Simulation summary

We ran DFT (PBEsol) on CdMgAl$_2$Ga$_2$O$_8$ in Imm2 and found that its calculated density is 5.186 g/cm3, its mean nearest-neighbor separation is 1.953 Å, its lattice parameter a is 5.857 Å, its cell parameter along the b axis is 5.971 Å, its c is 8.390 Å and its average distance between Ga and its 6 nearest neighbours is 2.003 Å.